Crystal, Symmetry, Functional, Remark, Mean electron effective mass [m_e]
In3Al2P5, Imm2, LDA, -, 0.11
PtTeClF, P-1, r²SCAN+rVV10, -, 0.64
tetragonal lutetium tantalate, No. 88, r²SCAN, doubtful: two programs disagree under PBEsol, 2.02
monoclinic InGa3Al2P6, No. 8, HISS+SOC, -, 0.35
rhombohedral Li2TlAsBr6, No. 148, r²SCAN, -, 0.66
triclinic AgInGeTeS3, No. 1, GGA-PBEsol, -, 0.19
orthorhombic ordered Mg0.4Zn0.6O, No. 44, HSE, -, 0.30
Ga5PAs4, I-4m2, r²SCAN, -, 0.07
InAl5P4As2, P3m1, rMS-RPBEl, -, 0.34
Na2Ge2O5, C2/m, r²SCAN, -, 0.35
orthorhombic Sc3InYN5, No. 44, r²SCAN, -, 0.34
monoclinic ordered Rb2PdSe0.5S1.5, No. 8, GGA-PBEsol, doubtful, 0.71
cubic Na3ScO3, No. 221, GGA-PBEsol, -, 0.40
tetragonal Rb2ZnCl2Br2, No. 139, SCAN+rVV10, -, 0.48
RbCsIn2Se4, P-6m2, r²SCAN, -, 0.18
Cs3Au2Cl2Br3, I4/mmm, HSE, -, 0.36